RPBE//rev-vdW-DF2 gives CH3CC on Si-terminated MnP-type RhSi(011) (cell axes b < a < c) pre-covered with 15.2 Si/nm² (A = 1.58 nm²) (remark: the same calculation in rev-vdW-DF2 missed its lab check on clean surfaces) a formation energy (against CH4(g) and H2(g)) of 4.47 eV and a change in adsorption energy from the clean surface (positive if weaker) of -0.01 eV. RPBE-D3//r2SCAN+rVV10 gives acetylacetone (enol) adsorbed on bare anatase TiO2(001) (coverage 0.78 per nm², reacted: split into C5H7O2 (on O and Ti) and H (on O), 1 O-H bond opened) (remark: the real surface's reconstruction is left out; the surface is metastable, as it has a lower form; other products may be lower) a reactive adsorption energy from the gas (negative if exothermic) of -2.33 eV. HSE06 ΔSCF predicts that an N atom (bonded to 1 B at 1.51 Å and 2 Si at 1.74 to 1.77 Å; bonded to the added B; 2.8 Å into the amorphous Si4O5N2 from the interface) at a Si dangling bond (backed by two N and one O) with B in place of the Si (charge 0; 4.0 Å into the amorphous Si4O5N2 from the interface) in a stack of Si4O5N2 on Si(001) (remark: atoms' shifts narrowly missed their lab check; one small model of the interface) has a core-level N 1s binding-energy shift (relative to the mean line inside the amorphous Si4O5N2 without the defect) of 0.11 eV. r2SCAN predicts that an O atom (neighbours Ga at 1.81 Å (which has 4 O), In at 2.08 Å (5 O), In at 2.26 Å (5 O); 2.54 Å from the defect) at an O vacancy (charge 0; the missing O was bonded to 2 In and 1 Ga; nearest metals Ga at 1.5 Å, In at 1.8 Å, In at 2.3 Å, Ga at 3.4 Å and Ga at 3.4 Å) in amorphous In-Ga oxide (In:Ga = 1:2) (remark: such values missed their lab check; a learned potential made the glass) has a quadrupole coupling C_Q of ¹⁷O of 6.23 MHz and a field-gradient asymmetry η of 0.37. RPBE//rev-vdW-DF2 gives the reaction Ru(acac)2(CO)2* + H* → Ru(acac)(CO)2* + Hacac* on Ru(0001) precovered with 7.5 H per nm² (1.59 nm² cell, Hacac: acetylacetone (enol), acac: acetylacetonate) (remark: only an estimate, as no saddle converged) an activation barrier from the separately adsorbed reactants of 1.70 eV. CCSD(T)//ωB97X-D3(BJ) predicts that the gas-phase ion-pair formation e⁻ + BCpMe2 → BMe2⁺ + Cp⁻ + e⁻ (remark: not checked against measurements) has a thermochemical threshold energy at 0 K of 7.96 eV. optB86b-vdW on r2SCAN geometries predicts that vacancy-assisted Pd migration in Ta2AlC in No. 194 (replacing aluminum, with an aluminum-site vacancy as its partner) (remark: not checked against measurements) has a solute-vacancy binding energy (positive if they attract) of -0.17 eV. r2SCAN ΔSCF on r2SCAN+rVV10 geometries predicts that a C atom (bonded to 3 H and C; one of 8 alike) of intact adsorbed Ti(OiPr)4 on pristine Ir(111) (0.63 nm⁻² coverage) (remark: its lab check passed, but had no case like this) has a core-level C 1s binding energy (from the Fermi level, calibrated to one measured line) of 284.71 eV. HSE06 predicts that an interstitial Cu atom (Cu_i) in orthorhombic PbZrO3 (remark: this charge state isn't settled) has a distance from the Cu atom to its nearest neighbour, O (charge -3) of 2.07 Å and a distance from the Cu atom to its nearest neighbour, O (charge -5) of 2.10 Å. r2SCAN+rVV10 gives an antiparallel MgCl2/SnS2 heterobilayer (MgCl2 on top) at the midpoint between the AbC AcB and AbC BaC stackings (site letters run upward, cations lowercase and anions uppercase, layers constrained to equal in-plane lattice constants) (remark: not checked against measurements) an energy relative to AbC AcB stacking of 11.30 meV per unit cell, an interlayer spacing between the facing atomic planes of 3.251 Å and an electrostatic potential step (vacuum above minus below) of 75.1 mV. PBEsol on HSE06 geometries gives the Y–N complex (YAl–NO) in alpha-Al2O3 (charge 0, spin 1/2, about C1 symmetry, nucleus: Al with 5 O at 1.83 to 1.99 Å and 1 N at 1.92 Å, 1.92 Å from the atom with the most spin) (remark: the sign means little, as η is near 1) a quadrupole coupling eQVzz/h of ²⁷Al of 4.24 MHz. r2SCAN predicts that an O atom (bonded to 1 Ga and 3 Zn; 3.79 Å from the defect) at an O vacancy holding one H (charge +1; as H on metal; the missing O was bonded to 1 Ga and 3 Zn; nearest metals Ga at 1.8 Å, Zn at 2.1 Å, Zn at 2.6 Å, Zn at 2.8 Å and Ga at 3.2 Å) in amorphous Ga-Zn mixed oxide with a molar Ga-to-Zn ratio of 1:5 (remark: such values missed their lab check; a learned potential made the glass) has a quadrupole coupling C_Q of ¹⁷O of -3.03 MHz and a field-gradient asymmetry η of 0.78. PBEsol on rescaled r2SCAN geometries predicts that a free-standing 0.93 nm diameter [100] nanowire of Mo2N in I41/amd (24 atoms per repeat, as Mo16N8) (remark: this method missed its lab check on elements' work functions) has a work function of 3.80 eV. HSE06 ΔSCF on r2SCAN+rVV10 geometries predicts that an N atom (bonded to 2 C and Hf, and to Hf of the surface; one of 2 alike) of intact adsorbed Hf(NMe2)4 on HfO2(001) (monoclinic, hydroxylated, bridging OH at 7.6 nm⁻²) (0.95 nm⁻² coverage) (remark: not checked against measurements; at best metastable, as a reacted form is lower) has a core-level N 1s binding-energy shift (relative to N bonded to 2 C and Hf in gaseous Hf(NMe2)4) of -0.27 eV. r2SCAN predicts that the recoil ejection of TiH from the surface of initially clean TiN(100) with 8.4 H atoms added per nm² (TiH kicked collectively along the outward normal, 4 Ti–N + 1 Ti–H bonds to the surface, Ti depth 2.78 Å below the top atom, cell area 0.71 nm², 0 K) has a mean length of its Ti-N bonds to the surface (before the kick) of 2.10 Å, a length of its Ti-H bond to the surface (before the kick) of 2.26 Å, a Ti-H bond length within the group (before the kick) of 1.79 Å, a total Bader charge of the group (before the kick) of 1.20 e, a Bader charge of the kicked Ti (before the kick) of 1.75 e and a mean Bader charge of the H bonded to it (before the kick) of -0.72 e. r2SCAN with half a core hole gives the O atom (of those within 4 Å) whose 1s level changes most at an O vacancy (charge +2) in amorphous In-Ga-Zn oxide (In:Ga:Zn = 4:1:1) (remark: such values missed their lab check; a learned potential made the glass; some sites include a lasting rearrangement of the glass) a scatter (1σ) of the centroid of the O K-edge absorption (over 31 sites) of 0.34 eV, a centroid of the O K-edge absorption (over 528 to 548 eV, with 1 eV broadening, calibrated to ZnO's measured peak, mean over the 5 sites where it's bonded to 2 In and 1 Ga) of 538.59 eV, a centroid of the O K-edge absorption (over 528 to 548 eV, with 1 eV broadening, calibrated to ZnO's measured peak, mean over the 4 sites where it's bonded to 2 In, 1 Ga and 1 Zn) of 538.56 eV, a centroid of the O K-edge absorption (over 528 to 548 eV, with 1 eV broadening, calibrated to ZnO's measured peak, mean over the 5 sites where it's bonded to 3 In) of 538.21 eV, a centroid of the O K-edge absorption (over 528 to 548 eV, with 1 eV broadening, calibrated to ZnO's measured peak, mean over the 6 sites where it's bonded to 4 In) of 538.13 eV and a centroid of the O K-edge absorption (over 528 to 548 eV, with 1 eV broadening, calibrated to ZnO's measured peak, mean over the 4 sites where it's bonded to 1 In, 1 Ga and 1 Zn) of 538.84 eV. ωB97M-V/C-PCM//B3LYP-D4 predicts that the aqueous cleavage of the Ge-Ge bond of GeH3-GeH3 (a cluster model of germanium) by OH⁻ with N(CH3)4⁺ (extra explicit H2O: 3, etchant: 1 mol/L, preassociated, pathway: direct, no adduct) (remark: this method missed its lab check; a structure keeps a stray imaginary mode; ωB97M-V's barriers for Ge and SiGe are far above those from measured etch rates) has a Gibbs energy barrier at 25 °C (largest rise from the reactants or any minimum reached first) of 89.5 kJ/mol and a log10 of the Eyring rate per bond in s⁻¹ (25 °C, 1 mol/L of preassociated etchant) of -2.9. r2SCAN gives a Ga atom (bonded to 4 O at 1.81 to 1.87 Å) (the 3rd highest in coupling of 3 such) in amorphous Ga-Zn mixed oxide with a molar Ga-to-Zn ratio of 1:1 (defect-free quenched configuration #8) (remark: such values missed their lab check; a learned potential made the glass) a quadrupole coupling C_Q of ⁷¹Ga of 9.2 MHz and a field-gradient asymmetry η of 0.69. HSE06 gives the Ta–La complex (TaZr–LaZr) in m-ZrO2 (charge +1, spin 1/2, about C1 symmetry, nucleus: O with 1 Ta at 2.02 Å, 1 Zr at 2.08 Å, 1 O at 2.09 Å and 1 La at 2.40 Å, 2.09 Å from the atom with the most spin) (remark: a lower, rearranged state exists) a principal ¹⁷O hyperfine value (smallest in size) of 6.84 MHz, a principal ¹⁷O hyperfine value (middle in size) of 7.67 MHz, a principal ¹⁷O hyperfine value (largest in size) of -189 MHz and a core-polarization part of the isotropic ¹⁷O hyperfine coupling of 56.5 MHz. DD-RSH-CAM predicts that Zr-site Ta (TaZr) in ZrSiO4 in No. 141 (remark: the carriers may be the host's own; a charge may not be stable; this method missed its lab check) has a lowest stable charge of -1 e. TASK on r2SCAN+rVV10 geometries predicts that a wurtzite AlN(0001) thin-film capacitor with its top and bottom Pt(111) electrodes shorted together (8 cation planes thick, fcc Pt strained to fit the film, abrupt single-domain model, with 1/3 N removed for each outermost cation at its top interface) (remark: not checked against measurements; an electrode reconstructed) has a difference between the polarities in the two interfaces' mean electron barrier (polarized up minus down) of -0.88 eV. PBEsol ΔSCF on r2SCAN+rVV10 geometries gives an As atom (bonded to 3 H, and to Si of the surface) of intact adsorbed AsH3 on bare β-Si3N4 (0001) surface (0.67 nm⁻² coverage) (remark: its lab check passed, but had no case like this; the surface is metastable, as it has a lower form; its calibration, in a metal, may not carry over; at best metastable, as a reacted form is lower) a core-level As 3d5/2 binding energy (from the vacuum level of the adsorbate-free surface, calibrated to one measured line) of 49.12 eV. LDA gives Hf0.5Zr0.5O2 + 12.5 at.% Y (cation basis), orthorhombic Pbca, antipolar, with 3.12% of O sites empty to balance the dopant charge (lattice-matched to the polar phase's (111) plane under +2% biaxial strain, own minimum-energy orientation, cation disorder from a single Hf14Zr14Y4O62 SQS) (remark: not checked against measurements) a shortest edge of the pseudocubic cell of 5.063 Å, a middle edge of the pseudocubic cell of 5.115 Å and a longest edge of the pseudocubic cell of 5.218 Å. r2SCAN+rVV10 gives Pca2₁ Hf0.5Zr0.5O2 with an uncompensated oxygen-vacancy concentration of 1.56% of the O sublattice ((001) thin film, in-plane biaxial strain +2%, one Hf16Zr16O63 quasirandom supercell, homogeneous ferroelectric switching along the polar/spacer layer-exchange path) a mean travel of the anions relative to the cations of 0.536 Å and an effective charge of an anion over its travel of -1.90 e.